DFT results

When Sb$_2$SnTe$_3$Se$_2$ (P1) is calculated with HSE06+D3, the formation energy referenced to the P1 phases of Sb$_2$SnSe$_5$ and Sb$_2$SnTe$_5$ is -6.736 meV per atom.